Calculated properties

monoclinic K$_{2}$ZnH$_{4}$ (potassium tetrahydridozincate) in P2$_{1}$/m / r²SCAN+rVV10 / formation energy -0.30 eV per atom
orthorhombic OPrS in Cmce / HSE06 / volume 18.9 A^3/atom
Yb2Cu2In in P4/mbm / r2SCAN / magnetic moment 0.00 μB per atom
orthorhombic Mo$_{4}$P$_{5}$Tc in Amm2 / r2SCAN / magnetic moment 0.00 μB per atom
Na2S in Pnma / HSE06 / computed energy gap 3.23 eV
orthorhombic PtY in Cmcm / r2SCAN / magnetic moment 0.00 μB per atom
breithauptite (nickel monoantimonide) in P6$_{3}$/mmc, (10$\bar{1}$0)-oriented surface, spin-restricted / PBE / E$_{vac}$ − E$_{F}$ 4.53 eV
CuAlS$_{2}$–CuGaS$_{2}$ alloy (10% CuGaS$_{2}$) doped with Zn to 10^20.4 cm⁻³ and grown at 950 °C at anion share 1 and copper share 1 / VASP (PBEsol with hybrid band edges) / log₁₀(solubility/cm⁻³) 21.09 / thermodynamic supersaturation -0.176 eV
tetragonal Be$_{2}$Os$_{2}$Ti in I4/mmm / r2SCAN / volume 12.1 A^3/atom
orthorhombic FLuSe in Cmcm, (010)-oriented surface / r²SCAN+rVV10 / VBM depth below vacuum 5.42 eV
Si: the Si(001) surface with 1 B, 1 P, 1 Si and 1 H added, structure 27b9e0 / our DFT code (PBEsol) / total energy change from the initial state -2.67 eV
orthorhombic As$_{2}$O$_{3}$ (diarsenic trioxide) in Cmc2$_{1}$ / r2SCAN / density 3.72 g/cm3 / cohesive energy (E$_{coh}$) 4.08 eV per atom; vs lab value: As2O3 (cubic, Fd-3m): density 3.865 g/cm³; As2O3 (arsenolite, Fd-3m): cohesive energy 4.1007 eV per atom (0 K)
Ti5N6 in C2/m / r2SCAN / formation energy -1.79 eV per atom
orthorhombic AcGe$_{2}$Ni in Pmmn, (010)-oriented surface, spin-restricted / r2SCAN / surface energy σ 1.03 J/m²
CuGaSe2, doped with 10^20.1 cm⁻³ Zn, grown at 950 °C with anion share 1 and copper share 0.9 / VASP (PBEsol) / acceptor energy level 0.0408 eV / thermodynamic supersaturation -0.473 eV
L21 AuCuZn$_{2}$, (111)-oriented surface / PBE / surface energy σ 1.00 J/m²
cubic EuF$_{3}$Li in Pm$\bar{3}$m / r2SCAN / magnetic moment 1.40 μB per atom
Ag(100)|NiO|MgO|NiO / PBE+U / work function (WF) 3.65 eV / energy of ordering (ΔE$_{order}$) 83.9 meV / film stress -1.57 N/m / interfacial work of separation 0.483 J/m²
FeOCl-type zirconium chloronitride, (001)-oriented surface / HSE06, with the vacuum from r²SCAN+rVV10 / HSE06 ionisation potential (IP) 7.21 eV / HSE06 electron affinity of the most stable surface 4.29 eV
hexagonal C$_{3}$NbTa$_{2}$ in P6$_{3}$/mmc / r2SCAN / density 11.98 g/cm3 / ΔE vs. competing phases 63 meV atom⁻¹ / cohesive energy (E$_{coh}$) 8.16 eV per atom / DOS(E$_{F}$) 0.31 per eV per atom
triclinic ClF$_{5}$LiSb in P1 / r²SCAN+rVV10, averaged at 300 K / mean hole effective mass m$_{h}$* 7.97 m₀
Li2SnS3 in C2/c / HSE06+D3 / formation energy -1.09 eV per atom
tetragonal Cu$_{2}$Si$_{2}$Sr in I4/mmm / r2SCAN / magnetic moment 0.00 μB per atom
tetragonal OsSi$_{3}$Th in I4mm, (213)-oriented surface / r2SCAN / surface energy σ 1.68 J/m²